Crystal & Space group & Case & Functional & Remark & Highest zone-center phonon frequency [cm-1] \\
\hline
L21 TaNi2Al & - & +1% biaxial strain in the (001) plane & EAM (force field) & without LO-TO splitting & 279 \\
InAl5AsSb5 & P3m1, no. 156 & at 3 GPa & DFT-PBEsol & without LO-TO splitting & 373 \\
Tl2Se & P-3m1 & on the lattice of In2Se & vdW-DF-cx & without LO-TO splitting & 125 \\
AlIn6GaN8 & P3m1, no. 156 & - & PET-OMAD-S (machine-learned potential) & without LO-TO splitting & 727 \\